First-principles data

Crystal, Space group, Case, Method, VBM depth below vacuum [eV]
VO2F, C2/c, (001) surface, r2SCAN+U+rVV10, 8.97
CuPt-ordered Ga2SbAs(11-20) surface, -, -, r2SCAN+rVV10, 4.84
ScAl3N4(010) surface, Cm, -, r2SCAN+rVV10, 5.04
LaAsS(001) surface, Pnma, -, r²SCAN, 5.20
Ca2PI(0001) surface, R-3m, -, r²SCAN, 5.17
V2TeO7(001) surface, P2_12_12_1, -, r²SCAN, 8.16
Ga3AlSbAs3(11-20) surface, P3m1, -, r2SCAN+rVV10, 4.97
Sr2Ga2Se5(100) surface, Pbca, -, r2SCAN+rVV10, 4.86